amorphous indium gallium zinc oxide with an atomic ratio of In:Ga:Zn = 1:3:6, O atom (neighbours Zn at 2.04 Å (which has 4 O), Ga at 2.07 Å (5 O), In at 2.17 Å (5 O), In at 2.24 Å (6 O)), melt-quench model no. 6, without defects, 1 eV smearing, energy calibration from the experimental ZnO peak position by r²SCAN with a full core hole (remark: such values missed their lab check; a learned potential made the glass) → photon energy at which the O K-edge absorption cross section first reaches 0.25 Mb 531.87 eV, center of mass of the O K-edge XAS spectrum between 528 and 548 eV 538.13 eV, O K-edge XAS peak position (1st of 3 peaks) 534.0 eV, absorption peak position E_peak at the O K edge (peak 2 of 3) 537.4 eV, O K-edge XANES peak position (peak 3 of 3) 543.4 eV
a-In-Zn-O (cation ratio In:Zn = 1:3), O atom (of those within 4 Å) whose 1s level changes most at an O vacancy (charge 0) by r²SCAN with a full core hole (remark: such values missed their lab check; a learned potential made the glass; most sites may ionize in a larger cell; some sites aren't minima in HSE06; some sites include a lasting rearrangement of the glass) → O K-edge onset (σ = 0.25 Mb, 1 eV broadening, calibrated to expt. ZnO peak, avg. of 27 sites) 531.61 eV, lowest O K-edge XAS onset energy among 27 sites (at a cross section of 0.25 Mb, broadened by 1 eV, aligned to the experimental ZnO peak) 530.65 eV, highest O K-edge XAS onset energy among 27 sites (at a cross section of 0.25 Mb, broadened by 1 eV, aligned to the experimental ZnO peak) 532.39 eV, 1σ width of the distribution of O K-edge absorption onset energies over 27 sites 0.36 eV, mean O K-edge onset energy of the 3 sites coordinated by 2 In and 2 Zn (at a cross section of 0.25 Mb, 1 eV broadening, aligned to the experimental ZnO peak) 531.68 eV, mean O K-edge onset energy of the 4 sites coordinated by 3 In and 1 Zn (at a cross section of 0.25 Mb, 1 eV broadening, aligned to the experimental ZnO peak) 531.26 eV
amorphous InGaZnO4 of low density (4.75 g/cm³), O atom (neighbours Zn at 1.98 Å (which has 4 O), In at 2.10 Å (4 O), Zn at 2.11 Å (4 O), In at 2.17 Å (5 O); 2.49 Å from the defect) at an O vacancy (charge +2; the missing O was bonded to 1 In, 1 Ga and 1 Zn; nearest metals Ga at 2.1 Å, In at 2.5 Å, Zn at 2.5 Å, In at 3.3 Å and Ga at 3.4 Å), 1 eV broadening, energy scale calibrated to ZnO's measured peak by LAK with a full core hole on r²SCAN geometries (remark: such values missed their lab check; a learned potential made the glass) → photon energy at which the O K-edge absorption cross section first reaches 0.25 Mb 531.60 eV, center of mass of the O K-edge XAS spectrum between 528 and 548 eV 538.37 eV, O K-edge XAS peak position (1st of 3 peaks) 533.7 eV, absorption peak position E_peak at the O K edge (peak 2 of 3) 538.8 eV, O K-edge XANES peak position (peak 3 of 3) 543.6 eV
amorphous Ga2O3, mean spectrum of 8 random O atoms, defect-free, quenched sample 7, 1 eV broadening, energy scale calibrated to ZnO's measured peak by LAK with a full core hole on r²SCAN geometries (remark: such values missed their lab check; a learned potential made the glass) → photon energy at which the O K-edge absorption cross section first reaches 0.25 Mb 532.54 eV, center of mass of the O K-edge XAS spectrum between 528 and 548 eV 538.89 eV, O K-edge XAS peak position (1st of 2 peaks) 534.5 eV, absorption peak position E_peak at the O K edge (peak 2 of 2) 538.7 eV
amorphous In-Zn oxide (In:Zn = 1:2), O atom (neighbours Zn at 2.02 Å (which has 4 O), Zn at 2.04 Å (4 O), In at 2.09 Å (5 O), In at 2.16 Å (6 O)), defect-free, quenched sample 1, 1 eV broadening, energy scale calibrated to ZnO's measured peak by r²SCAN with half a core hole (remark: such values missed their lab check; a learned potential made the glass) → photon energy at which the O K-edge absorption cross section first reaches 0.25 Mb 532.07 eV, center of mass of the O K-edge XAS spectrum between 528 and 548 eV 538.69 eV, O K-edge XAS peak position (1st of 3 peaks) 534.0 eV, absorption peak position E_peak at the O K edge (peak 2 of 3) 537.1 eV, O K-edge XANES peak position (peak 3 of 3) 545.6 eV
amorphous In-Ga-Zn oxide (In:Ga:Zn = 2:1:1), O atom (neighbours Ga at 1.82 Å (which has 4 O), In at 2.25 Å (6 O), In at 2.31 Å (6 O), In at 2.39 Å (6 O); 2.19 Å from the defect) at an O vacancy (charge +2; the missing O was bonded to 2 In and 1 Ga; nearest metals In at 2.0 Å, In at 2.3 Å, Ga at 2.5 Å, In at 3.1 Å and In at 3.4 Å), 1 eV broadening, energy scale calibrated to ZnO's measured peak by r²SCAN with a full core hole (remark: such values missed their lab check; a learned potential made the glass; includes a lasting rearrangement of the glass) → photon energy at which the O K-edge absorption cross section first reaches 0.25 Mb 531.94 eV, center of mass of the O K-edge XAS spectrum between 528 and 548 eV 538.08 eV, O K-edge XAS peak position (1st of 2 peaks) 533.6 eV, absorption peak position E_peak at the O K edge (peak 2 of 2) 538.4 eV
amorphous Ga-Zn oxide (Ga:Zn = 2:1), O atom (neighbours Ga at 1.86 Å (which has 4 O), Zn at 1.98 Å (4 O), Zn at 2.00 Å (5 O)), defect-free, quenched sample 3, 1 eV broadening, energy scale calibrated to ZnO's measured peak by r²SCAN with a full core hole (remark: such values missed their lab check; a learned potential made the glass) → photon energy at which the O K-edge absorption cross section first reaches 0.25 Mb 531.87 eV, center of mass of the O K-edge XAS spectrum between 528 and 548 eV 538.58 eV, O K-edge XAS peak position (1st of 4 peaks) 533.8 eV, absorption peak position E_peak at the O K edge (peak 2 of 4) 536.2 eV, O K-edge XANES peak position (peak 3 of 4) 538.6 eV, E_peak (O K-edge XAS, peak 4 of 4) 543.7 eV
a-In-Ga-O (cation ratio In:Ga = 1:5), O atom (neighbours Ga at 1.83 Å (which has 4 O), Ga at 1.95 Å (5 O), In at 2.07 Å (4 O); 2.74 Å from the defect) at an O vacancy (charge +2; the missing O was bonded to 1 In and 2 Ga; nearest metals Ga at 2.2 Å, Ga at 2.4 Å, Ga at 2.8 Å, Ga at 2.8 Å and In at 2.9 Å), smeared by 1 eV, energy axis anchored to the peak position measured for ZnO by LAK with a full core hole on r²SCAN geometries (remark: such values missed their lab check; a learned potential made the glass) → photon energy at which the O K-edge absorption cross section first reaches 0.25 Mb 532.46 eV, center of mass of the O K-edge XAS spectrum between 528 and 548 eV 538.67 eV, O K-edge XAS peak position (1st of 5 peaks) 533.8 eV, absorption peak position E_peak at the O K edge (peak 2 of 5) 535.8 eV, O K-edge XANES peak position (peak 3 of 5) 538.8 eV, E_peak (O K-edge XAS, peak 4 of 5) 543.5 eV
amorphous indium gallium zinc oxide with an atomic ratio of In:Ga:Zn = 3:1:2, O atom (of a hydroxyl; neighbours In at 2.08 Å (which has 6 O), In at 2.13 Å (6 O), Zn at 2.15 Å (5 O); H at 1.005 Å; 1.01 Å from the defect) at interstitial H (charge +1; as a hydroxyl; nearest metals In at 2.5 Å, Ga at 2.5 Å, In at 2.6 Å, In at 2.7 Å and Zn at 2.8 Å), smeared by 1 eV, energy axis anchored to the peak position measured for ZnO by LAK with a full core hole on r²SCAN geometries (remark: such values missed their lab check; a learned potential made the glass) → photon energy at which the O K-edge absorption cross section first reaches 0.25 Mb 533.30 eV, center of mass of the O K-edge XAS spectrum between 528 and 548 eV 539.79 eV, O K-edge XAS peak position (1st of 3 peaks) 534.3 eV, absorption peak position E_peak at the O K edge (peak 2 of 3) 539.8 eV, O K-edge XANES peak position (peak 3 of 3) 542.2 eV
amorphous indium gallium zinc oxide with an atomic ratio of In:Ga:Zn = 1:4:1, O atom (of a hydroxyl; neighbours Ga at 1.83 Å (which has 4 O), Zn at 2.01 Å (5 O); H at 1.008 Å; 1.01 Å from the defect) at interstitial H (charge +1; as a hydroxyl; nearest metals Ga at 2.3 Å, Ga at 2.4 Å, Zn at 2.5 Å, Zn at 2.6 Å and Ga at 3.1 Å), smeared by 1 eV, energy axis anchored to the peak position measured for ZnO by r²SCAN with a full core hole (remark: such values missed their lab check; a learned potential made the glass) → photon energy at which the O K-edge absorption cross section first reaches 0.25 Mb 534.06 eV, center of mass of the O K-edge XAS spectrum between 528 and 548 eV 539.80 eV, O K-edge XAS peak position (1st of 3 peaks) 536.7 eV, absorption peak position E_peak at the O K edge (peak 2 of 3) 539.7 eV, O K-edge XANES peak position (peak 3 of 3) 545.4 eV
amorphous In-Ga oxide (In:Ga = 3:1), O atom (neighbours Ga at 1.97 Å (which has 5 O), Ga at 2.05 Å (6 O), In at 2.33 Å (6 O), In at 2.33 Å (6 O)), defect-free, quenched sample 6, 1 eV broadening, energy scale calibrated to ZnO's measured peak by r²SCAN with half a core hole (remark: such values missed their lab check; a learned potential made the glass) → photon energy at which the O K-edge absorption cross section first reaches 0.25 Mb 531.56 eV, center of mass of the O K-edge XAS spectrum between 528 and 548 eV 538.82 eV, O K-edge XAS peak position (1st of 2 peaks) 535.2 eV, absorption peak position E_peak at the O K edge (peak 2 of 2) 539.8 eV
amorphous In-Ga-Zn oxide (In:Ga:Zn = 1:3:2), O atom (neighbours Ga at 1.82 Å (which has 4 O), Zn at 1.94 Å (4 O), In at 2.08 Å (5 O)), defect-free, quenched sample 5, 1 eV broadening, energy scale calibrated to ZnO's measured peak by r²SCAN with half a core hole (remark: such values missed their lab check; a learned potential made the glass) → photon energy at which the O K-edge absorption cross section first reaches 0.25 Mb 532.01 eV, center of mass of the O K-edge XAS spectrum between 528 and 548 eV 538.83 eV, O K-edge XAS peak position (1st of 3 peaks) 535.4 eV, absorption peak position E_peak at the O K edge (peak 2 of 3) 537.5 eV, O K-edge XANES peak position (peak 3 of 3) 539.6 eV
a-In-Zn-O (cation ratio In:Zn = 5:1), O atom (neighbours In at 2.09 Å (which has 5 O), In at 2.10 Å (6 O), In at 2.13 Å (5 O)), melt-quench model no. 6, without defects, 1 eV smearing, energy calibration from the experimental ZnO peak position by r²SCAN with a full core hole (remark: such values missed their lab check; a learned potential made the glass) → photon energy at which the O K-edge absorption cross section first reaches 0.25 Mb 531.30 eV, center of mass of the O K-edge XAS spectrum between 528 and 548 eV 538.20 eV, O K-edge XAS peak position (1st of 3 peaks) 533.0 eV, absorption peak position E_peak at the O K edge (peak 2 of 3) 537.1 eV, O K-edge XANES peak position (peak 3 of 3) 540.1 eV
a-In-Zn-O (cation ratio In:Zn = 1:5), O atom (neighbours Zn at 1.94 Å (which has 4 O), Zn at 1.95 Å (4 O), Zn at 1.97 Å (3 O), Zn at 2.01 Å (3 O); 2.65 Å from the defect) at an O vacancy (charge 0; the missing O was bonded to 4 Zn; nearest metals Zn at 1.5 Å, Zn at 1.8 Å, Zn at 2.0 Å, Zn at 2.4 Å and Zn at 3.2 Å), smeared by 1 eV, energy axis anchored to the peak position measured for ZnO by r²SCAN with a full core hole (remark: such values missed their lab check; a learned potential made the glass) → photon energy at which the O K-edge absorption cross section first reaches 0.25 Mb 532.08 eV, center of mass of the O K-edge XAS spectrum between 528 and 548 eV 538.44 eV, O K-edge absorption peak energy (single peak) 534.8 eV
amorphous indium gallium zinc oxide with an atomic ratio of In:Ga:Zn = 3:1:1, O atom (neighbours Zn at 1.93 Å (which has 4 O), In at 2.10 Å (5 O), In at 2.18 Å (6 O), In at 2.22 Å (6 O)), melt-quench model no. 5, without defects, 1 eV smearing, energy calibration from the experimental ZnO peak position by LAK with a full core hole on r²SCAN geometries (remark: such values missed their lab check; a learned potential made the glass) → photon energy at which the O K-edge absorption cross section first reaches 0.25 Mb 532.00 eV, center of mass of the O K-edge XAS spectrum between 528 and 548 eV 538.37 eV, O K-edge XAS peak position (1st of 3 peaks) 534.0 eV, absorption peak position E_peak at the O K edge (peak 2 of 3) 536.4 eV, O K-edge XANES peak position (peak 3 of 3) 538.0 eV
amorphous indium gallium zinc oxide with an atomic ratio of In:Ga:Zn = 2:3:1, mean spectrum of 8 random O atoms, melt-quench model no. 5, without defects, 1 eV smearing, energy calibration from the experimental ZnO peak position by r²SCAN with a full core hole (remark: such values missed their lab check; a learned potential made the glass) → photon energy at which the O K-edge absorption cross section first reaches 0.25 Mb 531.93 eV, center of mass of the O K-edge XAS spectrum between 528 and 548 eV 538.61 eV, O K-edge XAS peak position (1st of 2 peaks) 534.4 eV, absorption peak position E_peak at the O K edge (peak 2 of 2) 537.1 eV
amorphous In-Ga oxide (In:Ga = 1:1), O atom (neighbours Ga at 1.94 Å (which has 5 O), Ga at 2.09 Å (6 O), In at 2.22 Å (5 O), In at 2.24 Å (6 O)), defect-free, quenched sample 5, 1 eV broadening, energy scale calibrated to ZnO's measured peak by r²SCAN with half a core hole (remark: such values missed their lab check; a learned potential made the glass) → photon energy at which the O K-edge absorption cross section first reaches 0.25 Mb 532.15 eV, center of mass of the O K-edge XAS spectrum between 528 and 548 eV 538.79 eV, O K-edge absorption peak energy (single peak) 535.8 eV
amorphous indium gallium zinc oxide with an atomic ratio of In:Ga:Zn = 3:2:1, O atom (neighbours Ga at 1.80 Å (which has 4 O), Zn at 1.91 Å (5 O), Zn at 1.92 Å (4 O)), melt-quench model no. 5, without defects, 1 eV smearing, energy calibration from the experimental ZnO peak position by LAK with a full core hole on r²SCAN geometries (remark: such values missed their lab check; a learned potential made the glass) → photon energy at which the O K-edge absorption cross section first reaches 0.25 Mb 532.37 eV, center of mass of the O K-edge XAS spectrum between 528 and 548 eV 538.47 eV, O K-edge XAS peak position (1st of 2 peaks) 535.5 eV, absorption peak position E_peak at the O K edge (peak 2 of 2) 539.5 eV
amorphous In-Ga-Zn oxide (In:Ga:Zn = 4:1:1), O atom (neighbours Ga at 1.83 Å (which has 4 O), Zn at 1.95 Å (4 O), In at 2.08 Å (6 O); 1.52 Å from the defect) at an O vacancy (charge +2; the missing O was bonded to 2 In and 1 Ga; nearest metals Ga at 2.2 Å, In at 2.3 Å, In at 2.4 Å, Zn at 3.0 Å and In at 3.0 Å), 1 eV broadening, energy scale calibrated to ZnO's measured peak by LAK with a full core hole on r²SCAN geometries (remark: such values missed their lab check; a learned potential made the glass; includes a lasting rearrangement of the glass) → photon energy at which the O K-edge absorption cross section first reaches 0.25 Mb 532.11 eV, center of mass of the O K-edge XAS spectrum between 528 and 548 eV 538.69 eV, O K-edge XAS peak position (1st of 4 peaks) 534.2 eV, absorption peak position E_peak at the O K edge (peak 2 of 4) 536.2 eV, O K-edge XANES peak position (peak 3 of 4) 541.4 eV, E_peak (O K-edge XAS, peak 4 of 4) 546.6 eV
amorphous In-Zn oxide (In:Zn = 1:1), O atom (neighbours In at 2.02 Å (which has 5 O), In at 2.05 Å (5 O), Zn at 2.09 Å (5 O), Zn at 2.33 Å (5 O); 2.54 Å from the defect) at an O vacancy (charge +2; the missing O was bonded to 3 In and 1 Zn; nearest metals Zn at 1.8 Å, In at 2.5 Å, In at 2.7 Å, In at 2.7 Å and Zn at 3.0 Å), 1 eV broadening, energy scale calibrated to ZnO's measured peak by LAK with a full core hole on r²SCAN geometries (remark: such values missed their lab check; a learned potential made the glass; includes a lasting rearrangement of the glass) → photon energy at which the O K-edge absorption cross section first reaches 0.25 Mb 531.29 eV, center of mass of the O K-edge XAS spectrum between 528 and 548 eV 538.54 eV, O K-edge XAS peak position (1st of 4 peaks) 532.9 eV, absorption peak position E_peak at the O K edge (peak 2 of 4) 536.4 eV, O K-edge XANES peak position (peak 3 of 4) 540.6 eV, E_peak (O K-edge XAS, peak 4 of 4) 546.1 eV
amorphous In-Ga-Zn oxide (In:Ga:Zn = 2:1:3), O atom (neighbours Ga at 1.85 Å (which has 4 O), Ga at 1.86 Å (5 O), Zn at 1.91 Å (4 O)), defect-free, quenched sample 1, 1 eV broadening, energy scale calibrated to ZnO's measured peak by LAK with a full core hole on r²SCAN geometries (remark: such values missed their lab check; a learned potential made the glass) → photon energy at which the O K-edge absorption cross section first reaches 0.25 Mb 532.70 eV, center of mass of the O K-edge XAS spectrum between 528 and 548 eV 539.01 eV, O K-edge XAS peak position (1st of 4 peaks) 534.7 eV, absorption peak position E_peak at the O K edge (peak 2 of 4) 538.1 eV, O K-edge XANES peak position (peak 3 of 4) 540.2 eV, E_peak (O K-edge XAS, peak 4 of 4) 543.6 eV
amorphous In₂O₃ (a-In₂O₃), O atom (of a hydroxyl; neighbours In at 2.10 Å (which has 6 O), In at 2.27 Å (6 O), In at 2.48 Å (7 O); H at 0.973 Å; 0.97 Å from the defect) at interstitial H (charge +1; as a hydroxyl; nearest metals In at 2.4 Å, In at 2.4 Å, In at 2.5 Å, In at 2.7 Å and In at 3.5 Å), smeared by 1 eV, energy axis anchored to the peak position measured for ZnO by r²SCAN with a full core hole (remark: such values missed their lab check; a learned potential made the glass; the structure isn't a minimum in HSE06) → photon energy at which the O K-edge absorption cross section first reaches 0.25 Mb 533.56 eV, center of mass of the O K-edge XAS spectrum between 528 and 548 eV 538.97 eV, O K-edge XAS peak position (1st of 2 peaks) 535.7 eV, absorption peak position E_peak at the O K edge (peak 2 of 2) 539.7 eV
a-Ga-Zn-O (cation ratio Ga:Zn = 1:2), O atom (neighbours Ga at 1.88 Å (which has 4 O), Zn at 1.98 Å (4 O), Zn at 2.00 Å (4 O), Zn at 2.04 Å (4 O)), melt-quench model no. 6, without defects, 1 eV smearing, energy calibration from the experimental ZnO peak position by r²SCAN with a full core hole (remark: such values missed their lab check; a learned potential made the glass) → photon energy at which the O K-edge absorption cross section first reaches 0.25 Mb 533.05 eV, center of mass of the O K-edge XAS spectrum between 528 and 548 eV 538.51 eV, O K-edge XAS peak position (1st of 3 peaks) 535.0 eV, absorption peak position E_peak at the O K edge (peak 2 of 3) 536.8 eV, O K-edge XANES peak position (peak 3 of 3) 546.7 eV
a-Ga-Zn-O (cation ratio Ga:Zn = 1:1), O atom (neighbours Ga at 1.84 Å (which has 4 O), Ga at 1.86 Å (4 O), Ga at 1.94 Å (3 O); 3.18 Å from the defect) at an O vacancy (charge 0; the missing O was bonded to 2 Ga and 1 Zn; nearest metals Zn at 1.6 Å, Ga at 1.6 Å, Ga at 2.7 Å, Zn at 3.7 Å and Ga at 3.7 Å), smeared by 1 eV, energy axis anchored to the peak position measured for ZnO by r²SCAN with half a core hole (remark: such values missed their lab check; a learned potential made the glass) → photon energy at which the O K-edge absorption cross section first reaches 0.25 Mb 532.85 eV, center of mass of the O K-edge XAS spectrum between 528 and 548 eV 539.46 eV, O K-edge XAS peak position (1st of 2 peaks) 537.8 eV, absorption peak position E_peak at the O K edge (peak 2 of 2) 545.2 eV